compound & space group & theory & isotropic shear modulus μ (Hill approximation) [GPa] & E_VRH [GPa] & elastic stiffness c11 [GPa] & elastic stiffness c12 [GPa] & elastic stiffness c44 [GPa] & νH \\
\hline
LaYInAl & F-43m & MACE-MPA-0 (machine-learned potential) & 23.05 & 60.56 & 69.14 & 46.76 & 37.23 & 0.314 \\